{"compound": "bare Si(100), with buckled dimers (p(2×2)) versus amorphous Si3N4 with 4.3 NH2 and 4.3 NH per nm²", "system": "initial uptake of Si2H6 with no inhibitor, precursor at 10 Pa", "method": "transition-state theory on rev-vdW-DF2//r2SCAN+rVV10 (no better than guessing on published processes)", "remark": "this method missed its lab check on sticking probabilities; first steps on ideal surfaces, not a film's selectivity; one patch of a glass that a learned potential made; the limits are for a further step that takes 1 s or no time; the slab has a lower form; this approach missed its lab check on selectivity; uptake on Si3N4 may be too low", "lower-bound log10 uptake selectivity (rate on bare Si over rate on Si3N4) at 500 °C": 5.2, "lower-bound log10 uptake selectivity (rate on bare Si over rate on Si3N4) at 600 °C": 4.7, "upper bound on log₁₀[r_uptake(bare Si)/r_uptake(Si3N4)] at T = 500 °C": 7.3, "upper bound on log₁₀[r_uptake(bare Si)/r_uptake(Si3N4)] at T = 600 °C": 6.3}